Computed values

- chalcopyrite Ga<sub>0.5</sub>Al<sub>0.5</sub>N, (001) biaxial strain, ε = -1.5%: WC calculated bandgap energy 3.01 eV
- γ′-TaCo<sub>3</sub>: PBEsol+DMFT largest persistent d-electron local moment in the paramagnet 0.201 μ_B, maximum short-time (τ = 0) d-shell moment 1.439 μ_B, m*/m<sub>band</sub> 1.469